When a neutral vacant Mg site (site 1 of 2) in Mg2Cu (space group Fddd) (supercell size: 36 atoms, chemical potential limit: Cu-rich) is calculated with mBEEF (remark: doubtful: it includes the strain energy of another functional's geometry), the formation enthalpy is 1.18 eV.

When a neutral vacant Br site in Zn2PBr (space group I-42d) (32 atoms per supercell, pure elements as reference) is calculated with PBEsol, the formation enthalpy is 3.67 eV.